| crystal | space group | case | functional | remark | result | lab value |
|---|---|---|---|---|---|---|
| AgAlS2 | Fdd2 | - | HSE06+BSE | - | n(589 nm) with excitonic effects 2.526 | AgAlS2 (chalcopyrite, I-42d): refractive index = 2.3 |
| NbMo5 | C2/m, #12 | (010) surface plane, 6.7 Å film | BEEF-vdW | doubtful | mean density of states in a window of roughly ±0.2 eV centred on EF 1.010 states/eV per atom | - |